Calculated properties

Within DFT-HSE06, Na2BaMgPNO8 (P3, trigonal) (remark: doubtful: it includes the strain energy of another functional's geometry) is found to have a mixing enthalpy with respect to P-3 Na2BaMgP2O8 and P-3 Na2BaMgN2O8 of 5.558 meV per atom.